Calculations on Ca2NdTaO6 (No. 4) with HSE06 yield a ρ of 6.20 g/cm³ and an energy above the convex hull of competing phases of -18 meV per atom.
With HSE06, we obtain for Ac3BiO7 (No. 63) (temperature: 300) a κ_L along the highest-κ_L direction (BTE, HSE06, 300 K) of 3.00 W/(m K), an isotopically pure mean κ_L at 300 K (HSE06, BTE) of 2.25 W/(m K), a 4ph share of the total scattering rate of heat-carrying phonons at 300 K (HSE06 phonon BTE) of 21.9 %, a phonon mean free path at 50% cumulative lattice thermal conductivity at 300 K (BTE, HSE06) of 22.4 nm, an a-axis lattice thermal conductivity at 300 K (BTE, HSE06) of 1.72 W/(m K) and a κ_L along b at 300 K (BTE, HSE06) of 2.02 W/(m K).
With r2SCAN, we obtain for the (321) surface of TaNi4Al3 (Im-3m) (no spin) a surface energy σ of 2.01 J/m2.
With r2SCAN, we obtain for Co3In2O8 (C2/m) a bulk elastic modulus of 203 GPa.
With HSE06, we obtain for LiInF4 (No. 60) a calculated E_g of 6.64 eV.
With r2SCAN+rVV10, we obtain for YCuIn2 (Cmcm) a ρ of 7.53 g/cm³, an energy above the convex hull of competing phases of 29 meV per atom, a cohesive energy of the solid of 3.89 eV per atom and a density of states at the Fermi level of 0.38 per eV per atom.
Calculations on FeSi2 (Cmce) with r2SCAN yield an aa component of the lattice thermal conductivity tensor at 300 K (BTE with r2SCAN force constants) of 26.58 W/(m K), a BTE-calculated b-direction phonon thermal conductivity κ_ph at 300 K in r2SCAN of 26.93 W/(m K), a lattice thermal conductivity along the c axis at 300 K (BTE, r2SCAN) of 27.23 W/(m K), a cutoff MFP giving half of the total lattice thermal conductivity at 300 K by the BTE with the r2SCAN meta-GGA of 53.9 nm, a direction-averaged phonon thermal conductivity of the isotopically pure crystal at 300 K from the Boltzmann transport equation with r2SCAN of 27.83 W/(m K) and a four-phonon (4ph) share of scattering among the phonons responsible for heat transport at 300 K from the Peierls–Boltzmann equation in r2SCAN of 3.0 %. As measured, it has a thermal conductivity of 4 W/(m K) (β, 300 K, lattice part) and a thermal conductivity of 12.2 W/(m K) (polycrystal, 293 K).
Calculations on ordered BeTe0.6Se0.4 (No. 5) with r2SCAN+rVV10 yield a volume per atom of 20.2 Å³ per atom.
With PBEsol, we obtain for ZrMo7 (No. 123) (wavelength: 633, thickness: 10) a ⟨σ_abs⟩/V over the 400–700 nm band for a small sphere in H₂O of 9.2 μm² per μm³, a ⟨σ_abs⟩/V over the 700–1350 nm band for a small sphere in H₂O of 3.4 μm² per μm³ and an imaginary part of the interband dielectric function averaged over 800–2500 nm of 44.1.
With r2SCAN+rVV10, we obtain for CsCuS3 (No. 15) an E_form of -0.61 eV per atom.
With r2SCAN, we obtain for TiNb2C (No. 65) a ρ of 6.75 g/cm³, an energy above the convex hull of competing phases of 161 meV per atom, a cohesive energy of the solid of 6.65 eV per atom and a density of states at the Fermi level of 0.61 per eV per atom.
Calculations on defect chalcopyrite cadmium aluminum selenide (No. 82) with a model fitted to full electron-phonon transport (PBEsol, on bands fitted to HSE06's, with spin-orbit coupling) yield an optimised power factor S²σ for hole doping (directional mean, model calibrated on full matrix elements) of 6.8 μW/(cm K²).
With r2SCAN, we obtain for TiSb12O20 (I23) a calculated E_g of 2.80 eV.
Calculations on a (102)-oriented surface of Ca2InPN4 (No. 4) with r2SCAN yield a surface energy σ of 0.91 J/m2.
With Boltzmann equation in r2SCAN, we obtain for Ba3SiO5 (tribarium silicate) (No. 140) a coherence fraction κ_C/(κ_P + κ_C) at 300 K from r2SCAN BTE calculations of 29.00 %, a κ_L,max/κ_L,min at 300 K (r2SCAN, BTE) of 1.08, a lattice contribution to the thermal conductivity along the least conducting axis at 300 K, calculated by solving the BTE with the r²SCAN functional of 1.30 W/(m K), a mean relative phonon linewidth at 300 K (BTE, r2SCAN) of 6.11 % and a mean phonon thermal conductivity at 300 K calculated with the r2SCAN functional of 1.37 W/(m K).
Calculations on the (116) surface of SrRh2Ge2 (I4/mmm) with r2SCAN yield a surface energy σ of 1.19 J/m2.
With Boltzmann equation in PET-MAD, on a structure that the potential relaxed and DFT didn't, we obtain for Ca3BN3 (No. 123) (temperature: 300) a mean phonon thermal conductivity κ_ph at 300 K from the Peierls-Boltzmann equation with a learned interatomic potential of 10.10 W/(m K), a lattice thermal conductivity along the most conductive direction at 300 K from the Boltzmann transport equation with a machine-learned potential of 12.61 W/(m K), a min. principal κ_L (300 K, BTE, MLIP) of 5.09 W/(m K), a κ_L,max/κ_L,min at 300 K (MLIP, BTE) of 2.48, an average isotopically pure lattice thermal conductivity at 300 K (BTE, machine-learning potential) of 10.37 W/(m K) and a mean frequency-normalised phonon linewidth at 300 K from MLIP-based Boltzmann transport of 1.67 %.
Calculations on CaSc2O4 (Pnma) with r2SCAN's bands fitted to HSE06's (with spin-orbit coupling) yield an input bandgap (HSE06+SOC) of 5.22 eV.
With DD-r2SCANH with spin-orbit coupling, we obtain for CaZn2O3 (No. 36) a calculated E_g of 4.63 eV.
With HSE06, we obtain for Rb2CdO2 (Pbcn) a calculated E_g of 2.68 eV.
With HSE06, we obtain for Ca2V3O8 (No. 12) (temperature: 300) (remark: without scattering by spins, k-mesh untested) a κ_L along the highest-κ_L direction (BTE, HSE06, 300 K) of 5.71 W/(m K), an isotopically pure mean κ_L at 300 K (HSE06, BTE) of 5.13 W/(m K), an a-axis lattice thermal conductivity at 300 K (BTE, HSE06) of 4.98 W/(m K), a κ_L along b at 300 K (BTE, HSE06) of 4.72 W/(m K) and a lattice thermal conductivity along the c axis at 300 K (BTE, HSE06) of 5.69 W/(m K).
With r2SCAN+rVV10, we obtain for the (110) surface of wurtzite-stannite Cu2ZnGeS4 (Pmn21) a surface energy σ of 0.50 J/m2.
With r2SCAN+rVV10, we obtain for Na3BiO(OH)4·2H2O (P-1) a bulk elastic modulus of 34 GPa.
Calculations on a (11-23)-oriented surface of YAB (yttrium aluminum borate) (No. 155) with r2SCAN yield a surface energy σ of 1.33 J/m2.